First-principles data

compound & space group & case & theory & remark & result \\
\hline
periclase (MgO) & - & Sc-on-Mg substitution (Sc_Mg), charge +1, no free-carrier scattering, 1e20 defects/cm³ & HSE06 (partly with r2SCAN force constants) + T-matrix and Boltzmann transport & the same calculation in r2SCAN missed its lab check on dopants that give free carriers & lattice thermal conductivity at 300 K with defect scattering from the mass difference only 50.0 W/(m K) \\
3C-SiC & - & Cr-on-C substitution (Cr_C), charge +1, 3 unpaired electrons, Cr relaxed off the site, like an interstitial beside a vacancy, no free-carrier scattering & r2SCAN + T-matrix and Boltzmann transport & this method missed its lab check on dopants that give free carriers; the defect's scattering is probably a little low; leaves out scattering by the defect's spin or reorientation; may not be converged in the phonon mesh; rough, as it's largely extrapolated to long waves & phonon heat conductivity for 1 × 10²¹ defects per cubic centimeter at 300 K 71.3 W/(m K) \\
β-Ga2O3 & C2/m & Au on Ga's site, octahedral Ga site, charge +2, no free-carrier scattering, 1e20 defects/cm³, averaged over directions & PBEsol (partly with r2SCAN force constants) + T-matrix and Boltzmann transport & the same calculation in r2SCAN missed its lab check on dopants that give free carriers; the defect's scattering is probably a little low & phonon thermal conductivity at 300 K with mean free paths limited to 20 nm by boundary scattering 5.14 W/(m K); phonon thermal conductivity at 300 K with mean free paths limited to 100 nm by boundary scattering 8.01 W/(m K); phonon thermal conductivity at 300 K with mean free paths limited to 1000 nm by boundary scattering 11.8 W/(m K) \\
diamond cubic Si & No. 227 & F interstitial defect (Fᵢ), charge -1, no free-carrier scattering & PBEsol (partly with r2SCAN force constants) + T-matrix and Boltzmann transport & the same calculation in r2SCAN missed its lab check on dopants that give free carriers & κ_lat(300 K) at a defect concentration of 1×10¹⁷ cm⁻³ 131 W/(m K); lattice component of the thermal conductivity at 300 K with 1 × 10¹⁸ defects per cm³ 130 W/(m K); lattice heat conductivity for 1 × 10¹⁹ defects per cubic centimeter at 300 K 120 W/(m K); phononic thermal conductivity at 300 K with 1 × 10²⁰ defects per cubic centimeter 88.5 W/(m K); phonon heat conductivity for 1 × 10²¹ defects per cubic centimeter at 300 K 48.1 W/(m K) \\
cubic GaAs & - & P-on-Ga substitution (P_Ga), charge +1, 1 unpaired electron, no free-carrier scattering, 1e20 defects/cm³ & HSE06 (partly with r2SCAN force constants) + T-matrix and Boltzmann transport & the same calculation in r2SCAN missed its lab check on dopants that give free carriers; the defect's scattering is probably a little low; leaves out scattering by the defect's spin or reorientation; from a small supercell, whose images affect the defect strongly & phonon thermal conductivity at 300 K with mean free paths limited to 20 nm by boundary scattering 5.29 W/(m K); phonon thermal conductivity at 300 K with mean free paths limited to 100 nm by boundary scattering 9.15 W/(m K); phonon thermal conductivity at 300 K with mean free paths limited to 1000 nm by boundary scattering 12.8 W/(m K) \\
wurtzite InN & - & P-on-In substitution (P_In), charge +2, no free-carrier scattering, 1e20 defects/cm³, averaged over directions & PBEsol (partly with r2SCAN force constants) + T-matrix and Boltzmann transport & the same calculation in r2SCAN missed its lab check on dopants that give free carriers; the defect's scattering is probably a little low; the host's gap nearly or wholly closes in this functional & phonon thermal conductivity at 300 K with mean free paths limited to 20 nm by boundary scattering 8.55 W/(m K); phonon thermal conductivity at 300 K with mean free paths limited to 100 nm by boundary scattering 17.6 W/(m K); phonon thermal conductivity at 300 K with mean free paths limited to 1000 nm by boundary scattering 33.3 W/(m K) \\
wurtzite ZnO & - & C-on-Zn substitution (C_Zn), charge +2, C relaxed off the site, no free-carrier scattering, 1e20 defects/cm³ & r2SCAN + T-matrix and Boltzmann transport & this method missed its lab check on dopants that give free carriers; the defect's scattering is probably a little low; rough, as an atom is too loosely held to be harmonic & lattice thermal conductivity perpendicular to the c axis at 300 K 14.3 W/(m K); lattice contribution to the thermal conductivity in the c direction at 300 K 19.2 W/(m K) \\
cubic BAs & - & Sn-on-As substitution (Sn_As), charge -1, no free-carrier scattering, 1e20 defects/cm³ & PBEsol (partly with r2SCAN force constants) + T-matrix and Boltzmann transport & the same calculation in r2SCAN missed its lab check on dopants that give free carriers & lattice thermal conductivity at 300 K with defect scattering from the mass difference only 236 W/(m K); lattice thermal conductivity at 300 K with defect scattering from force-constant changes only 426 W/(m K) \\
beta-Si₃N₄ & No. 176 & Zn interstitial defect (Znᵢ), charge +2, no free-carrier scattering, 1e20 defects/cm³, averaged over directions & HSE06 (partly with r2SCAN force constants) + T-matrix and Boltzmann transport & the same calculation in r2SCAN missed its lab check on dopants that give free carriers; the defect's scattering is probably a little low; this method makes the pure crystal's conductivity far too high; rough, as an atom is too loosely held to be harmonic & κ_L (300 K, massless defect, IFC perturbation only) 147 W/(m K) \\
bixbyite In₂O₃ & No. 206 & Ni-on-In substitution (Ni_In), S6-symmetric In site, charge +1, no free-carrier scattering, 1e20 defects/cm³ & r2SCAN + T-matrix and Boltzmann transport & this method missed its lab check on dopants that give free carriers; the defect's scattering is probably a little low; the change in the bonds probably reaches beyond the atoms calculated & phonon thermal conductivity at 300 K with mean free paths limited to 20 nm by boundary scattering 3.56 W/(m K); phonon thermal conductivity at 300 K with mean free paths limited to 100 nm by boundary scattering 5.92 W/(m K); phonon thermal conductivity at 300 K with mean free paths limited to 1000 nm by boundary scattering 9.96 W/(m K) \\
wurtzite AlN & - & Cl-on-N substitution (Cl_N), charge +2, no free-carrier scattering, 1e20 defects/cm³, averaged over directions & r2SCAN + T-matrix and Boltzmann transport & this method missed its lab check on dopants that give free carriers; the defect's scattering is probably a little low & phonon thermal conductivity at 300 K with mean free paths limited to 20 nm by boundary scattering 26.7 W/(m K); phonon thermal conductivity at 300 K with mean free paths limited to 100 nm by boundary scattering 53.5 W/(m K); phonon thermal conductivity at 300 K with mean free paths limited to 1000 nm by boundary scattering 96.4 W/(m K) \\
C & No. 227 & substitutional vanadium atom, charge -1, 2 unpaired electrons, no free-carrier scattering & HSE06 (partly with r2SCAN force constants) + T-matrix and Boltzmann transport & the same calculation in r2SCAN missed its lab check on dopants that give free carriers; leaves out scattering by the defect's spin or reorientation; rough, as it's largely extrapolated to long waves; from a small supercell, whose images affect the defect strongly & phonon heat conductivity for 1 × 10²¹ defects per cubic centimeter at 300 K 184 W/(m K) \\
Ge-I & - & substitutional Sn atom (Sn_Ge), neutral & r2SCAN + T-matrix and Boltzmann transport & this method missed its lab check & κ_lat(300 K) at a defect concentration of 1×10¹⁷ cm⁻³ 60.4 W/(m K); lattice component of the thermal conductivity at 300 K with 1 × 10¹⁸ defects per cm³ 60.2 W/(m K); lattice heat conductivity for 1 × 10¹⁹ defects per cubic centimeter at 300 K 58.3 W/(m K); phononic thermal conductivity at 300 K with 1 × 10²⁰ defects per cubic centimeter 48.8 W/(m K); phonon heat conductivity for 1 × 10²¹ defects per cubic centimeter at 300 K 29.7 W/(m K) \\
cassiterite (SnO₂) & - & C-on-Sn substitution (C_Sn), neutral, C relaxed off the site, like an interstitial beside a vacancy, 1e20 defects/cm³ & HSE06 (partly with r2SCAN force constants) + T-matrix and Boltzmann transport & the same calculation in r2SCAN missed its lab check & lattice thermal conductivity perpendicular to the c axis at 300 K 21.1 W/(m K); lattice contribution to the thermal conductivity in the c direction at 300 K 29.0 W/(m K) \\
BN & F-43m & Cr on B's site, charge +1, 2 unpaired electrons, no free-carrier scattering, 1e20 defects/cm³ & HSE06 (partly with r2SCAN force constants) + T-matrix and Boltzmann transport & the same calculation in r2SCAN missed its lab check on dopants that give free carriers; the defect's scattering is probably a little low; leaves out scattering by the defect's spin or reorientation; from a small supercell, whose images affect the defect strongly & lattice thermal conductivity at 300 K with defect scattering from force-constant changes only 466 W/(m K) \\
wurtzite GaN & No. 186 & Rh-on-Ga substitution (Rh_Ga), charge +2, no free-carrier scattering, averaged over directions & r2SCAN + T-matrix and Boltzmann transport & this method missed its lab check on dopants that give free carriers; the defect's scattering is probably a little low & κ_lat(300 K) at a defect concentration of 1×10¹⁷ cm⁻³ 240 W/(m K); lattice component of the thermal conductivity at 300 K with 1 × 10¹⁸ defects per cm³ 237 W/(m K); lattice heat conductivity for 1 × 10¹⁹ defects per cubic centimeter at 300 K 210 W/(m K); phononic thermal conductivity at 300 K with 1 × 10²⁰ defects per cubic centimeter 129 W/(m K); phonon heat conductivity for 1 × 10²¹ defects per cubic centimeter at 300 K 58.3 W/(m K) \\
ZnInGaO₄ & No. 160 & Sb-on-Ga substitution (Sb_Ga), ordered model, charge +2, no free-carrier scattering, 1e20 defects/cm³, averaged over directions & PBEsol (partly with r2SCAN force constants) + T-matrix and Boltzmann transport & the same calculation in r2SCAN missed its lab check on dopants that give free carriers; the defect's scattering is probably a little low; the real, disordered material conducts heat much less well & lattice thermal conductivity at 300 K with defect scattering from force-constant changes only 21.3 W/(m K) \\
zinc-blende InAs & No. 216 & Ge-on-In substitution (Ge_In), charge +1, no free-carrier scattering, 1e20 defects/cm³ & r2SCAN + T-matrix and Boltzmann transport & this method missed its lab check on dopants that give free carriers; the defect's scattering is probably a little low; the host's gap nearly or wholly closes in this functional & phonon thermal conductivity at 300 K with mean free paths limited to 20 nm by boundary scattering 2.92 W/(m K); phonon thermal conductivity at 300 K with mean free paths limited to 100 nm by boundary scattering 6.19 W/(m K); phonon thermal conductivity at 300 K with mean free paths limited to 1000 nm by boundary scattering 12.5 W/(m K) \\
cubic GaP & - & F-on-P substitution (F_P), neutral, F relaxed off the site, like an interstitial beside a vacancy & r2SCAN + T-matrix and Boltzmann transport & this method missed its lab check & κ_lat(300 K) at a defect concentration of 1×10¹⁷ cm⁻³ 103 W/(m K); lattice component of the thermal conductivity at 300 K with 1 × 10¹⁸ defects per cm³ 96.8 W/(m K); lattice heat conductivity for 1 × 10¹⁹ defects per cubic centimeter at 300 K 68.9 W/(m K); phononic thermal conductivity at 300 K with 1 × 10²⁰ defects per cubic centimeter 32.3 W/(m K); phonon heat conductivity for 1 × 10²¹ defects per cubic centimeter at 300 K 13.2 W/(m K) \\
zinc-blende GeSi & F-43m & interstitial P, ordered model, charge +1, no free-carrier scattering, 1e20 defects/cm³ & HSE06 (partly with r2SCAN force constants) + T-matrix and Boltzmann transport & the same calculation in r2SCAN missed its lab check on dopants that give free carriers; from a small supercell, whose images affect the defect strongly; the real, disordered material conducts heat much less well; rough, as an atom is too loosely held to be harmonic & phonon thermal conductivity at 300 K with mean free paths limited to 20 nm by boundary scattering 7.68 W/(m K); phonon thermal conductivity at 300 K with mean free paths limited to 100 nm by boundary scattering 15.7 W/(m K); phonon thermal conductivity at 300 K with mean free paths limited to 1000 nm by boundary scattering 31.9 W/(m K) \\
baddeleyite (ZrO₂) & - & B-on-Zr substitution (B_Zr), charge -1, B relaxed off the site, like an interstitial beside a vacancy, no free-carrier scattering, 1e20 defects/cm³, averaged over directions & PBEsol (partly with r2SCAN force constants) + T-matrix and Boltzmann transport & the same calculation in r2SCAN missed its lab check on dopants that give free carriers; the defect's scattering is probably a little low; the host's anharmonic force constants fit less well than usual & lattice thermal conductivity at 300 K with defect scattering from force-constant changes only 8.02 W/(m K) \\
monoclinic HfO₂ & No. 14 & In-on-Hf substitution (In_Hf), charge -1, no free-carrier scattering, averaged over directions & PBEsol (partly with r2SCAN force constants) + T-matrix and Boltzmann transport & the same calculation in r2SCAN missed its lab check on dopants that give free carriers; the defect's scattering is probably a little low; the host's anharmonic force constants fit less well than usual & κ_lat(300 K) at a defect concentration of 1×10¹⁷ cm⁻³ 13.1 W/(m K); lattice component of the thermal conductivity at 300 K with 1 × 10¹⁸ defects per cm³ 13.1 W/(m K); lattice heat conductivity for 1 × 10¹⁹ defects per cubic centimeter at 300 K 13.1 W/(m K); phononic thermal conductivity at 300 K with 1 × 10²⁰ defects per cubic centimeter 12.4 W/(m K); phonon heat conductivity for 1 × 10²¹ defects per cubic centimeter at 300 K 9.12 W/(m K) \\
zinc-blende InP & - & As-on-In substitution (As_In), charge +2, no free-carrier scattering & HSE06 (partly with r2SCAN force constants) + T-matrix and Boltzmann transport & the same calculation in r2SCAN missed its lab check on dopants that give free carriers; the defect's scattering is probably a little low & κ_lat(300 K) at a defect concentration of 1×10¹⁷ cm⁻³ 71.6 W/(m K); lattice component of the thermal conductivity at 300 K with 1 × 10¹⁸ defects per cm³ 70.4 W/(m K); lattice heat conductivity for 1 × 10¹⁹ defects per cubic centimeter at 300 K 61.6 W/(m K); phononic thermal conductivity at 300 K with 1 × 10²⁰ defects per cubic centimeter 35.9 W/(m K); phonon heat conductivity for 1 × 10²¹ defects per cubic centimeter at 300 K 16.4 W/(m K) \\
B3 AlSb & - & Be-on-Al substitution (Be_Al), charge -1, no free-carrier scattering, 1e20 defects/cm³ & HSE06 (partly with r2SCAN force constants) + T-matrix and Boltzmann transport & the same calculation in r2SCAN missed its lab check on dopants that give free carriers & lattice thermal conductivity at 300 K with defect scattering from the mass difference only 63.4 W/(m K) \\